Within HSE06 on r²SCAN geometries, an In atom (bonded to 5 O; 3.60 Å from the defect) at an O vacancy holding one H (charge +1; as H on metal; the missing O was bonded to 4 Zn; nearest metals Zn at 1.9 Å, Zn at 2.0 Å, Zn at 2.1 Å, Zn at 2.1 Å and Zn at 3.5 Å) in a-InZnO (In:Zn = 1:5) (remark: such values missed their lab check, which had only other elements; a learned potential made the glass) is found to have a C_Q(¹¹⁵In) of -163 MHz. Within binary-encounter-Bethe (BEB) theory on G0W0 levels//ωB97X-D3(BJ), gaseous PH2(vinyl) (name: vinylphosphine) (remark: this method missed its lab check) is found to have a maximum total EI cross section of 9.78 Å². A nearest-neighbor Zn_Ga–H_i pair in AsGa (charge 0, C3v symmetry, local vibrational mode: the 2nd highest of 2, a bend or wag of H across its bonds to As and Zn, 2-fold degenerate) was studied in HSE06 at r²SCAN's lattice, where its harmonic wavenumber for a supercell of 64 lattice sites with single-k-point sampling equals 433 1/cm. Within rev-vdW-DF2, the band of the antisymmetric N-H stretch of weakly hydrogen-bonded NH2 bonded to Si (the lower in wavenumber of 2 such; 2 modes per cell) at the reacting site after the step N-H* + HfI4 → N-HfI3* + HI on β-Si3N4(0001) surface terminated with 6.0 NH2 and 6.0 NH per nm² (in-plane cell area of 1.5 nm²) (remark: not checked against measurements; the product may have lower forms) is found to have an IR intensity per cell from the dynamic dipole normal to the surface of 0.9 km/mol. A defect pair of a chlorine-on-carbon substitution and a vanadium-on-silicon substitution in 4H-CSi (4H polytype, charge 0, spin 1, on the quasi-cubic site of C and the quasi-cubic site of Si, about Cs symmetry, nucleus: Si with 4 C at 1.84 to 1.90 Å, 3.16 Å from the atom with the most spin, mean of 4 alike) was studied in DD-PBE0 on HSE06 geometries (remark: the isotropic part lacks core polarization), where its ²⁹Si a_iso equals -5.89 MHz and its anisotropic ²⁹Si hyperfine constant b (A∥ = a + 2b) equals -0.54 MHz. Within r²SCAN, the 11 non-hydroxyl O atoms (those within 4 Å of the defect) at interstitial H (charge -1; as a hydroxyl; nearest metals In at 2.7 Å, In at 2.7 Å, In at 2.7 Å, In at 2.8 Å and Ga at 3.1 Å) in amorphous phase of In-Ga-Zn-O with 3:1:1 cation stoichiometry (remark: not checked against measurements; a learned potential made the glass; metals trap two of the electrons, and in HSE06 such forms are almost never as stable as charge +1; includes a lasting rearrangement of the glass; without the cell's charged background, about 0.2 eV higher per unit of positive charge) is found to have an initial-state ⟨EB(defect) − EB(no defect)⟩ for the O 1s level of the same atoms of -0.16 eV. Within r²SCAN, Sr/Nb-codoped HfO2 in the antipolar Pbca phase, 3.12 cation% Sr and 6.25 cation% Nb (stress-free, Hf29Nb2SrO64 SQS supercell, one configuration) (remark: not checked against measurements) is found to have a shortest edge length of the pseudo-cubic unit cell of 5.015 Å, an intermediate pseudo-cubic cell parameter of 5.075 Å and a longest pseudocubic lattice constant of 5.237 Å. a single Ti adatom at a B step (with a triangular microfacet) of Cu(111) was studied in PBEsol (remark: the same calculation in r2SCAN+rVV10 missed its lab check on metal adatoms), where its adsorption energy at the step foot, relative to the free atom (negative = bound) equals -4.911 eV. Within HSE06, an O-vacancy defect near the HfO2(100) (orthorhombic)/Al2O3 (amorphous) interface (d = 0.1 Å from interface 2 into the orthorhombic HfO2 layer, nearest neighbours 1 Al, 2 Hf) (remark: one site in one model) is found to have a net spin polarization N↑ − N↓ in charge state 0 of 0.00 μ_B and a shortest Al–Hf separation across the vacancy, charge state 0 of 3.08 Å. Within transition-state theory on r²SCAN+rVV10, the reaction Si-O + CH3OH → Si-OCH3 + H-O of one molecule with one Si-O bond in porous OSG low-k dielectric (SiCOH) with Si:CH3 = 3:2 (represented by Si27C18O45H54) (at one 1.63 Å bond in a bridge with Si–O–Si angle 138°, chosen for an energetically low product, nearest neighbours 3 O and 1 C for the attacked Si and 2 Si for the leaving O) (remark: not checked against measurements; the glass is a bond-switching model; may be several orders of magnitude too high; the highest of 2 saddles; a higher saddle may lie on the way; no tunnelling or back reaction) is found to have a log10 rate coefficient (s⁻¹, molecule already at the bond, 25 °C) of -13.1 and a log10(r/s⁻¹) for the per-bond rate r at 25 °C and an equilibrium gas pressure of 1 bar of -14.5. Within PBE0-D3(BJ)/SMD//B3LYP-D4, HF2⁻ attack on a Sn(OH)3-OSn(OH)3 cluster representing SnO2 with Sn–O bond rupture in aqueous medium (pathway other than the lowest located, new ligand first coordinates at the metal center, 6 additional waters treated explicitly, 1 molar etchant) (remark: this method missed its lab check; the metal has fewer neighbors than in many solids, so may react far more easily than its film; the metal may hold too few waters; ωB97M-V's barriers on metals are below measured ones; forms with a further bridge, which can be much lower, were left out) is found to have a Gibbs free energy barrier at 25 °C (largest rise from the reactants or any preceding minimum) of 60.0 kJ mol⁻¹. Within r²SCAN, a Ga atom (bonded to 4 O; 3.66 Å from the defect) at an O vacancy holding one H (charge -1; as H on metal; the missing O was bonded to 2 Ga and 1 Zn; nearest metals Zn at 1.7 Å, Ga at 1.9 Å, Zn at 2.5 Å, Zn at 3.0 Å and Ga at 3.1 Å) in a-GaZnO (Ga:Zn = 1:1) (remark: such values missed their lab check; a learned potential made the glass; metals trap two of the electrons; includes a lasting rearrangement of the glass; the sign means little, as η is near 1) is found to have a C_Q (e²qQ/h) of ⁷¹Ga of -19.6 MHz and a ηQ of 0.91. An In atom (with a share of the trapped electrons; neighbours O at 2.12, 2.17 and 2.22 Å; H at 2.22 Å; nearest metal In at 2.92 Å; 1.65 Å from the defect) at an O vacancy holding one H (charge -1; as H on metal; the missing O was bonded to 3 In; nearest metals In at 1.7 Å, In at 1.7 Å, In at 2.2 Å, Zn at 3.1 Å and Zn at 3.3 Å) in low-density a-InGaZnO4 (ρ = 4.75 g/cm³) was studied in r²SCAN (remark: such values missed their lab check, which had only other elements; a learned potential made the glass; it may ionize in a larger cell; metals trap two of the electrons, and in HSE06 such forms are almost never as stable as charge +1; the sign means little, as η is near 1), where its C_Q(¹¹⁵In) equals -307 MHz and its ηQ equals 0.96. Li migration by the interstitial mechanism in Ti2CN in I41/amd (an ordered alloy) was studied in RPBE on r²SCAN geometries (remark: not checked against measurements), where its diffusion barrier along [100] equals 1.35 eV, its Em (3D) equals 1.43 eV and its dissolution energy of Li at the rate-limiting saddle point (reference: bulk lithium) equals 5.32 eV. Within PBEsol on r²SCAN geometries, Cd dissolved in NV2 in P-31m (chemical potentials bounded by the elemental phases or spontaneous vacancy formation, competing compounds not considered) (remark: the same calculation in r2SCAN missed its lab check) is found to have an activation energy for V-vacancy-mediated diffusion at equilibrium under V-rich conditions, referenced to the most stable site of 5.39 eV and an equilibrium activation energy for diffusion by the V vacancy mechanism, relative to its most stable site (N-rich limit) of 3.70 eV. P on In's site near the interface of Al2O3 on In-terminated InP(001) (0.9 Å into the InP from interface 1, the upper cation-terminated (001) face of InP against Al2O3, at a site bonded to 2 O + 2 P) was studied in r²SCAN (remark: one site in one model; a metastable level in HSE06; includes a wider rearrangement of the stack; a charge may be bound only by the small cell; the same calculation in HSE06 missed its lab check), where its Fermi level position above the InP VBM where the stable charge state changes between +1 and 0 equals 0.53 eV. Within rev-vdW-DF2, an ordered monolayer of the carboxylic acid C12H24O3 (R-COOH → RCOO* + H*, R = 11-hydroxyundecyl, H* on a surface anion) on bare ZnO(10-10) in the wurtzite structure (coverage 3.98 molecules nm⁻², 2 per surface cell) (remark: not checked against measurements) is found to have a grafting energy per molecule from the vapour onto the ungrafted surface (favourable when negative) of -2.91 eV and a ΔE_rxn per unit area (vs uncoated surface + gas, negative if exothermic) of -11.6 eV/nm². Within r²SCAN ΔSCF on r²SCAN+rVV10 geometries, a C atom (in C13H17HfO; bonded to 3 H and C; 1.7 Å above the adsorbate-free surface's top heavy atom) of reacted Hf(MeCp)2Me(OMe) (split into C13H17HfO (on O) and CH3 (on Ru)) on Ru(0001), with a quarter layer of O in hcp hollows (2×2) (coverage 0.57 per nm²) (remark: not checked against measurements; other products may be lower) is found to have a core-level C 1s binding-energy shift (relative to C bonded to 3 H and C in gaseous Hf(MeCp)2Me(OMe), after adding the adsorbate-free surface's work function) of -0.76 eV, an initial-state part of the C 1s shift (relative to C bonded to 3 H and C in gaseous Hf(MeCp)2Me(OMe), after adding the adsorbate-free surface's work function) of 1.60 eV and a final-state (screening) part of the C 1s shift (relative to C bonded to 3 H and C in gaseous Hf(MeCp)2Me(OMe), after adding the adsorbate-free surface's work function) of -2.36 eV. layered hexagonal GaN co-doped with 16.7 cat% Zn and 16.7 cat% Hf, held flat (epitaxial constraint: wurtzite-phase (0001), biaxial strain +2%, single quasirandom configuration, Ga32Zn8Hf8N48) was studied in r²SCAN+rVV10, where its effective coordination number of N equals 3.4 and its average bond length of N equals 1.943 Å. Within r²SCAN, an In atom (bonded to 6 O; 3.73 Å from the defect) at interstitial H (charge -1; as H on metal; nearest metals Zn at 1.6 Å, In at 1.9 Å, Ga at 2.8 Å, In at 2.9 Å and Ga at 3.0 Å) in amorphous phase of In-Ga-Zn-O with 4:1:1 cation stoichiometry (remark: not checked against measurements; a learned potential made the glass; usually not the lowest form at this charge; includes a lasting rearrangement of the glass; without the cell's charged background, about 0.2 eV higher per unit of positive charge; with the core hole its sign may differ) is found to have an In 1s binding energy shift in the initial-state approximation, relative to the In mean in the pristine film of -0.44 eV and an initial-state In 1s core-level binding energy shift relative to the same atom in the defect-free structure of -0.10 eV. Within RPBE, the Σ7 (321)[-111] symmetric tilt grain boundary in bcc W (uniaxial strain along the GB normal at 0 K with no lateral strain, 60-site bicrystal supercell, shortest dimension 5.5 Å, 13 Å between GBs, E_cut = 520 eV, zero strain at the clean bicrystal length, positive in tension) (remark: not fully relaxed) is found to have a normal component of stress at 15% extension of 16.7 GPa and a normal component of stress at 18% extension of 17.4 GPa. the (33-65) twin boundary of WC-structured TaN was studied in r²SCAN (remark: not checked against measurements), where its bulk W_sep on the GB planes equals 6.87 J m-2. Ca_i in amorphous La2Si2O7 (midgap Fermi level) was studied in PBEsol on r²SCAN geometries (remark: not checked against measurements; a learned potential made the glass), where its minimum-energy charge state q equals 2 e. In_Hf in ferroelectric orthorhombic HfO2 (charge 0, spin 1/2, about C1 symmetry, nucleus: Hf with 7 O at 2.09 to 2.24 Å, 3.54 Å from the atom with the most spin) was studied in HSE06 (remark: a lower, rearranged state exists; the electron may be partly the host's own; the isotropic part lacks core polarization), where its A_iso(¹⁷⁷Hf) equals -12.0 MHz and its dipolar ¹⁷⁷Hf hyperfine coupling constant T (A∥ = a_iso + 2T) equals -0.38 MHz.